Q: What does TASK on r²SCAN geometries give for cubic ZnS (F-43m) with a 1.56% Ga fraction on the Zn sublattice (4.0×10²⁰ cm⁻³) (periodic charge-neutral doping, pristine r2SCAN lattice constants, SOC not included) (remark: not checked against measurements)?
A: The calculated mean position of the majority-spin Ga s level in the band gap with respect to the valence band top is 2.88 eV, the calculated bottom of the majority-spin gallium s level in the gap above the valence band edge is 2.75 eV, the calculated E$_{top}$ of the majority-spin Ga s gap level − E$_{VBM}$ is 2.91 eV, the occupation of the Ga s level in the gap, majority spin is 100 % and the majority-spin Ga s gap-level weight on Ga is 41 %.